DFT results

a-SiOC (9 at.% C, H-free, Si42C10O64 supercell), reaction Si-O + H2S → Si-SH + H-O of one molecule with one Si-O bond, attack at the Si of one SiO3C1 unit, 1.68 Å bond picked for low saddle-point energy, leaving O shared by 2 Si with a bridging angle of 125° by r²SCAN+rVV10 (remark: barely checked against measurements; the glass is a bond-switching model; probably about 0.2 eV too low, to judge by coupled cluster on molecules) => reaction barrier measured from the free molecule and the empty glass 0.45 eV, reaction barrier measured from the molecule's most stable state beside the bond 0.94 eV
tetragonal SiTa2 in I4/mcm, #140, unsupported (110) film with a thickness of 0.73 nm, made, 7-atomic-layer slab, Ta-terminated on both sides, unrelaxed spacing of 0.75 Å to the subsurface Si layer by RPBE on rescaled r²SCAN geometries => electronic density of states at the Fermi energy, N(E_F) 0.591 states/(eV atom)
amorphous In-Zn oxide (In:Zn = 1:1), O atom (bonded to 2 In and 2 Zn; to 1 In and 3 Zn without the defect; 1.80 Å from the defect) at an O vacancy (charge +2; the missing O was bonded to 2 In and 2 Zn; nearest metals In at 2.2 Å, Zn at 2.3 Å, Zn at 2.5 Å, In at 2.7 Å and Zn at 2.9 Å) by LAK on r²SCAN geometries (remark: such values missed their lab check; a learned potential made the glass; includes a lasting rearrangement of the glass; the sign means little, as η is near 1) => ¹⁷O quadrupolar coupling constant C_Q 1.61 MHz
hydrogenated amorphous silicon carbide (a-SiC:H, 42 at.% H, Si40C44H60 cell), reaction Si-Si + H2S → Si-SH + H-Si of one molecule with one Si-Si bond, one 2.4 Å bond screened for low saddle-point energy, nearest neighbours 3 C plus 1 Si for the attacked Si and 3 C plus 1 Si for the leaving Si, whose remaining bonds lie 96°, 101° and 118° from this one by PBE0-D3(BJ) on r²SCAN+rVV10 geometries (remark: the glass is a bond-switching model) => calculated E_LUMO − E_HOMO at Γ for the starting cell without the molecule 4.32 eV, calculated zone-center band gap of the supercell with the intact molecule next to the reaction site 4.32 eV, calculated zone-center band gap of the transition-state supercell 4.27 eV, calculated cell bandgap at the Γ point after the reaction 4.31 eV
Co(0001) (clean surface), surface Co atom (bonded to H and 9 Co; level with the adsorbate-free surface's top heavy atom; one of 2 alike) beside the adsorbed product of the step NMe2* → MeN=CH2* + H* (earlier: NMe2 is adsorbed alone), adsorbed at an areal density of 1.19/nm² by RPBE ΔSCF on r²SCAN+rVV10 geometries (remark: its lab check passed, but had no case like this; the product may have lower forms; about the mean of a spin-split line) => ΔBE(Co 2p3/2) vs. the substrate peak -0.11 eV
Te-doped InSb (F-43m, 2.3×10²⁰ cm⁻³, 1.56% of Sb sites substituted), periodic impurity array (q = 0), undoped r2SCAN+rVV10 latt. params., w/o SOC by DFT-r2SCAN (remark: not checked against measurements; the sampled k-points may miss some valleys) => Fermi level relative to the conduction band minimum 0.845 eV
O2* dissociation to 2 O* on acac/Rh(211) at 1.7 acac/nm², 1.78 nm² cell, acac: acetylacetonate by harmonic transition-state theory on optB88-vdW//rev-vdW-DF2 (remark: the same calculation in rev-vdW-DF2 missed its lab check on clean surfaces' barriers) => common logarithm of the rate constant of the back reaction in s⁻¹ per site, at 300 °C and unit coverages -9.7
monoclinic O2Zr, Zr-site Ru (Ru_Zr), charge +1, spin 3/2, about C1 symmetry, nucleus: Zr with 7 O at 2.04 to 2.25 Å, 3.2 Å from the atom with the most spin by r²SCAN on HSE06 geometries (remark: not checked against measurements; the sign means little, as η is near 1) => ⁹¹Zr quadrupole coupling constant C_Q -19.3 MHz
a-Zr2Al2O7, one Kr atom, most stable site in a single supercell, center 1.96 Å from the nearest unperturbed host atom, shortest guest–host distance d(Kr–O) = 2.68 Å by r²SCAN+rVV10 (remark: not checked against measurements; a learned potential made the glass; bonds of the glass change) => energy of solution from the gas phase (negative if energetically favourable) 1.81 eV, zero-point energy correction to the solution energy 0.03 eV
amorphous indium gallium zinc oxide with an atomic ratio of In:Ga:Zn = 1:3:2, Ga atom (with a share of the trapped electrons; neighbours O at 1.83, 1.86 and 1.94 Å; nearest metal Ga at 2.39 Å; 1.69 Å from the defect) at an O vacancy (charge 0; the missing O was bonded to 2 Ga and 1 Zn; nearest metals Ga at 1.7 Å, Ga at 1.7 Å, Zn at 2.8 Å, Ga at 3.2 Å and Ga at 3.3 Å) by LAK on r²SCAN geometries (remark: such values missed their lab check; a learned potential made the glass; the sign means little, as η is near 1) => ⁷¹Ga QCC (C_Q) 18.4 MHz, η_Q 0.98
otherwise adsorbate-free GaP(110), reaction CH3* + H* → CH4(g) (recombinative desorption) at two top atoms that face each other across a trough (Ga-CH3 and P-H), 1.25 nm² supercell by transition-state theory on rev-vdW-DF2//r²SCAN+rVV10 (remark: r2SCAN+rVV10 missed its lab check on barriers) => decadic logarithm of the unimolecular rate constant in s⁻¹ for barrier crossing at 400 °C 3.3, decadic logarithm of the unimolecular rate constant in s⁻¹ for barrier crossing at 550 °C 4.9, decadic logarithm of the unimolecular rate constant in s⁻¹ for barrier crossing at 700 °C 6.0
amorphous indium gallium zinc oxide with an atomic ratio of In:Ga:Zn = 2:3:1, O atom (bonded to 1 In and 2 Ga; 3.28 Å from the defect) at an O vacancy (charge 0; the missing O was bonded to 1 In and 2 Ga; nearest metals Ga at 1.6 Å, In at 1.7 Å, Ga at 2.8 Å, Ga at 3.2 Å and Ga at 3.6 Å) by DFT-r2SCAN (remark: such values missed their lab check; a learned potential made the glass; includes a lasting rearrangement of the glass) => ¹⁷O quadrupolar coupling constant C_Q 5.58 MHz, η_Q 0.21
restructured clean β-Si3N4(0001) after a surface uptake of 1.3 HF nm⁻², 1.50 nm² surface cell by r²SCAN+rVV10 (remark: from a provisional projection) => ICOHP(F-Si), mean for added F bonded to 1 Si -8.98 eV, mean F-Si bond order (ICOBI) for added F bonded to 1 Si 0.67
Ir(111) (clean surface), C atom (bonded to 3 H and C; one of 9 alike) of intact adsorbed Ta(NtBu)(NEt2)3, adsorbed at an areal density of 0.63/nm² by r²SCAN on r²SCAN+rVV10 geometries => ground-state q_Bader(C) 0.00 e, spread of the C 1s initial-state shifts across like atoms (highest minus lowest) 0.60 eV
T-phase (P42/nmc) Hf0.5Zr0.5O2 (001) film with 6 layers of metal ions and vacuum on both sides, indices in the a, b, c = 3.6, 3.6, 5.2 Å setting, Hf/Zr alternating plane by plane, after adsorption of 1 HF per side per 26 Å² cell by PBEsol on r²SCAN+rVV10 geometries (remark: not checked against measurements; the film left that phase as it relaxed, and what it became depends on the search) => slab energy in excess of the bulk crystal and free HF at 0 K, divided by the total area of both surfaces -0.172 J m⁻², energy measured from the monoclinic (P21/c) bulk and a reservoir of free HF at 0 K 60.7 meV per cation
Ga on Si's site near the interface of SiO2 on Si(001) (model 3), layer: amorphous SiO2, distance from interface 2: 1.6 Å, bonded atoms: 4 O by DFT-HSE06 (remark: one site in one model; shallow levels aren't counted) => thermodynamically stable charge state across the entire band gap of Si -1 e